[MACE-MPA-0 (machine-learned potential)] AgBrCl3Cs2Li (Pmm2) (remark: doubtful: the cell and its end members may not have kept one structure): energy of mixing from Cs2LiAgBr4 and Cs2LiAgCl4 in the P4mm structure = 3.027 meV/atom